Computed values

(100)-oriented CoPdSi surface (P4/nmm), 3.5 Å thick by PBEsol+SOC → magnetic moment 0.35 μ_B/atom
MgBi2F12 (P-1), sheet, 2 layers by DFT (LDA) → conduction band minimum below the vacuum level 7.87 eV
(010)-oriented ZrPdGe surface (P2₁/m), 3.9 Å thick by DFT (r2SCAN) → ionisation energy 4.56 eV
IrPTe (P213), neutral Ir vacancy, 24-atom cell, from the pure elements by hybrid DFT (HSE06) (remark: doubtful: it includes the strain energy of another functional's geometry) → defect formation energy 5.42 eV
Cd₂Hg₂STe₃ (Pmm2), substitutional arsenic on the tellurium site (As(Te)) (site 1 of 3), substituted fraction x = 1/12 by PET-OMat-S (machine-learned potential) → energy of substitution 0.96 eV
AcFBrI, substitutional sulfur on the fluorine site (S(F)) in a sheet, substituted fraction x = 1/9 by DFT (r2SCAN) → net spin magnetisation per cell 1 Bohr magnetons, highest spin moment of any atom 0.554 Bohr magnetons
TlSe-type In₀.₅Ga₀.₅Te, substitutional manganese on the indium site (Mn(In)), substituted fraction x = 1/8 by PBEsol+DMFT → largest persistent d-electron local moment in the paramagnet 4.913 Bohr magnetons, highest instantaneous on-site magnetic moment of the d electrons 4.923 Bohr magnetons
CaB₂GeO₆ (R3̄), substitutional chromium on the germanium site (Cr(Ge)), substituted fraction x = 1/4 by hybrid DFT (HSE06) → energy of substitution -0.15 eV
IrRh2CoAl4 (R-3m), (10-10) surface, 4.8 Å film by r²SCAN+rVV10 → mean density of states in a window of roughly ±0.2 eV centred on E_F 0.466 states/eV per atom, spin polarization near E_F -20.31 %, highest spin moment of any atom 1.762 Bohr magnetons
Co₁₂Cu₃Pd (P6̄m2) by PET-OMat-S (machine-learned potential) → E_form 0.05 eV atom⁻¹
NiPdPt2Sn2 (Pm) by PET-OMat-S (machine-learned potential) → V/N 17.1 Å³/atom
InAl₂As₂Sb (P3m1), substitutional tin on the arsenic site (Sn(As)) (site 3 of 4), substituted fraction x = 1/12 by hybrid DFT (HSE06) (remark: doubtful: it includes the strain energy of another functional's geometry) → energy of substitution 1.92 eV
LaIrRhSnP (P4/nmm), (100) surface, 6.2 Å film by DFT (LDA) → E_vac − E_F 4.29 eV
ordered Ga₀.₃₇₅Al₀.₆₂₅As (Cm), neutral vacant aluminum site (Vac(Al)) (site 4 of 4), 32-atom simulation cell by DFT (PBEsol) (remark: doubtful) → net spin magnetisation per cell 0.172 Bohr magnetons, highest spin moment of any atom 0.017 Bohr magnetons
(110)-oriented ordered ZnSe₀.₅Te₀.₅ surface (I4̄2d), 10.4 Å thick by N12-SX → theoretical bandgap energy 2.67 eV; vs lab value: bulk ZnSe0.5Te0.5 (alloy, F-43m): band gap 2.12 eV
Nb₅Ru (C2/m), substitutional scandium on the niobium site (Sc(Nb)) (site 1 of 3), substituted fraction x = 1/20 by DFT (r2SCAN) → mean density of states in a window of roughly ±0.4 eV centred on E_F 0.854 states/eV per atom